DFT results

| compound | space group | functional | E_form [eV per atom] |
|---|---|---|---|
| Ni2Pt2SnSi | P4mm | r²SCAN | -0.42 |